Calculated properties

Task: estimate the WC result for O-site Si (next to 2 Mg and 2 Mo) in majindeite (Mg2Mo3O8) (1 in 16) (remark: doubtful: it includes the strain energy of another functional's geometry).
Answer: substitution energy 4.42 eV

Q: What does HSE06 give for Cl substituting for Br (next to 1 Ca and 2 Pb) in a sheet of Ca2PbBr6 (1 in 18)?
A: The substitution energy is -0.30 eV.

Q: What does LDA give for Cu-site In in eta-carbide-type Ti4Cu2O (1 in 8) (remark: doubtful: it includes the strain energy of another functional's geometry)?
A: The substitution energy is 0.69 eV.

Task: estimate the PBEsol result for Nb-site Sn (6-fold site) in hexagonal perovskite Ba5Nb4O15 (1 in 4).
Answer: substitution energy 6.04 eV

Q: What does r2SCAN give for N substituting for O (site 1 of 2) in MgBi2O6 [P42/mnm] (1 in 24)?
A: The substitution energy is 4.32 eV.

Task: estimate the HSE06 result for Ta-site Ni in wolframite-type GaTaO4 (1 in 4) (remark: doubtful: it includes the strain energy of another functional's geometry).
Answer: substitution energy 11.07 eV

Task: estimate the HSE06 result for La-site Bi in KLaS2 [R-3m] (1 in 7).
Answer: substitution energy 5.07 eV

Task: estimate the SG4 result for B-site F (site 2 of 6) in Na3B20 [P2/m] (1 in 40) (remark: doubtful: it includes the strain energy of another functional's geometry).
Answer: substitution energy 0.82 eV